Calculated properties

r2SCAN meta-GGA gives Mg2Pd2Pt4P in No. 139 a resistivity–mean free path product along the worst axis of 17.3 ×10⁻¹⁶ Ω m². r2SCAN+rVV10 predicts that FrAg4Cl7 in No. 71 has an atomic volume of 24.8 A^3/atom. r2SCAN meta-GGA gives BaSr2Ga2Ge2 in Immm an ωp of 2.34 eV, a vF,rms of 4.71 ×10⁵ m/s, a figure of merit ρ0λ of 43.4 ×10⁻¹⁶ Ω m², a min. plasma freq. of 0.88 eV, a Drude plasma energy (maximum over directions) of 3.10 eV and a resistivity scaling figure of merit ρλ for the best axis of 24.4 ×10⁻¹⁶ Ω m². r2SCAN meta-GGA predicts that CaTaIr in No. 129 has an optical reflectivity R at 450 nm of 33 %, an optical reflectivity R at 550 nm of 43 %, an optical reflectivity R at 633 nm of 41 % and an optical reflectivity R at 650 nm of 40 %. r2SCAN+rVV10 gives RbSnSbI6 in No. 149 a rubidium 4p occupation number per atom of 6.0, an occupied Rb 4p band centre relative to the VBM of -10.45 eV, a tin 5s occupation number per atom of 2.0, an occupied Sn 5s band centre relative to the VBM of -5.06 eV, a tin 5p occupation number per atom of 1.7 and an antimony 5s occupation number per atom of 2.0. r2SCAN meta-GGA predicts that Ba2NiZnN in No. 123 has a nitrogen 2p occupation number per atom of 4.5 and a nitrogen 2p band centre (filled states only, Fermi level at zero) of -3.75 eV. r2SCAN meta-GGA predicts that KLiPuS3 in Cmcm has a depth of the other spin channel's band edge below the valence band maximum of 0.67 eV and a fully spin-polarised energy range at the bottom of the conduction band of 1.17 eV. r2SCAN meta-GGA gives ZrPd12Sn3 in No. 123 a theoretical energy gap including spin-orbit interaction of 0.00 eV. r2SCAN meta-GGA gives LaCuAu4In2 in No. 166 an average Bader volume per La atom of 22.2 Å^3, an average Bader volume per Cu atom of 12.3 Å^3, an average Bader volume per Au atom of 23.9 Å^3 and an average Bader volume per In atom of 18.0 Å^3. r2SCAN+U gives U2O2Cl5 in No. 65 an average Bader charge of U of 2.67 e, an average Bader charge of O of -1.10 e and an average Bader charge of Cl of -0.63 e. r2SCAN meta-GGA predicts that LaRh4Se8 in No. 166 has an ωp of 1.32 eV, a vF,rms of 1.45 ×10⁵ m/s, a figure of merit ρ0λ of 44.6 ×10⁻¹⁶ Ω m², a min. plasma freq. of 1.01 eV, a Drude plasma energy (maximum over directions) of 1.44 eV and a resistivity scaling figure of merit ρλ for the best axis of 38.1 ×10⁻¹⁶ Ω m². r2SCAN meta-GGA predicts that LiYbS2 in No. 166 has an ε2^inter(0.5 eV) of 2.3, an ε2^inter(0.75 eV) of 12, an ε2^inter(1 eV) of 6.7, an ε2^inter(1.25 eV) of 3.5, an ε2^inter(1.5 eV) of 1.8 and an ε2^inter(2 eV) of 1.2.